Computed values

According to rigid-ion Morse (force field), tetragonal zirconia (+3.6% biaxial strain in the (001) plane) (remark: doubtful) has a minimum optical phonon frequency ω<sub>min</sub> at the Γ point (imaginary modes negative) of 350.6 cm⁻¹.
According to LDA, MoSeTe [P-6m2] (+1.5% biaxial strain in the (0001) plane, other dimensions held) has a reciprocal of the direction-averaged inverse hole effective mass of 0.929 mₑ.
At the PBE+rVV10L level, Al<sub>4</sub>Ta<sub>3</sub>C<sub>6</sub> [R-3m] (on the lattice of Al4Hf3C6) shows an average DOS within approximately ±0.4 eV of the Fermi level of 0.221 states/eV per atom.
According to PBEsol, LuFe<sub>6</sub>Ge<sub>3</sub>Si<sub>3</sub> [P-6m2] (+1.6% uniaxial strain along [0001]) has a total magnetic moment per atom of 0.6 μB/atom.